{"formula": "amorphous InGaZnO4", "case": "Zn atom (with a share of the trapped electrons; neighbours O at 1.96, 2.01 and 2.12 Å; nearest metal Ga at 2.35 Å; 2.63 Å from the defect) at interstitial H (charge -1; as a hydroxyl; nearest metals Zn at 2.3 Å, Zn at 2.5 Å, Ga at 2.6 Å, Zn at 2.6 Å and Ga at 2.7 Å)", "xc": "DFT (r2SCAN)", "remark": "such values missed their lab check; a learned potential made the glass; metals trap two of the electrons, and in HSE06 such forms are almost never as stable as charge +1", "⁶⁷Zn quadrupole coupling C_Q (eQV_zz/h) [MHz]": -24.3, "electric field gradient asymmetry parameter": 0.77}